First-principles data

Cu2WP2Cl2, Ta substituting for W in a sheet, 1 in 4 by r²SCAN (remark: doubtful) => conduction band minimum below the vacuum level 4.17 eV
As2Se3 [P21/c], sheet, 1 layer by HSE06@PBE => conduction band minimum below the vacuum level 3.50 eV
monoclinic GeSi2 [C2/m], (100)-oriented surface, H-capped slab of thickness 17.5 Å by MS2 => conduction band minimum below the vacuum level 3.69 eV
ordered SnS0.5Se0.5, ultrathin sheet by HSE06@PBE => conduction band minimum below the vacuum level 3.03 eV
scheelite-type CaZnF4, (001)-oriented surface, 5.5 Å slab by LDA => conduction band minimum below the vacuum level 2.95 eV
α-cristobalite-like CO2 [P41212], (100)-oriented surface, 4.1 Å slab by HSE06@PBE => conduction band minimum below the vacuum level 2.54 eV
rhombohedral Ga2NAs [R3m], (11-20)-oriented surface, 7.3 Å slab by GGA-PBE => conduction band minimum below the vacuum level 4.42 eV
monoclinic ordered BiSbSe0.5Te2.5 [Cm], (010)-oriented surface, 4.3 Å slab by GGA-PBEsol => conduction band minimum below the vacuum level 3.68 eV
orthorhombic ordered Sn0.5Si0.5O2 [Pmn21], (100)-oriented surface, 7.5 Å slab by HSE06+D3(BJ) (remark: doubtful: the cell's symmetry or starting geometry may have kept it from a lower structure) => conduction band minimum below the vacuum level 5.77 eV
chalcopyrite MgSiAs2, (110)-oriented surface, 6.3 Å slab by HSEsol => conduction band minimum below the vacuum level 4.56 eV
chalcopyrite MgSiN2, (110)-oriented surface, 9.8 Å slab by HSE06@PBE => conduction band minimum below the vacuum level 2.39 eV
monoclinic HfSnSe4 [C2/m], ultrathin sheet, 1L nanosheet by vdW-DF-C09 => conduction band minimum below the vacuum level 5.29 eV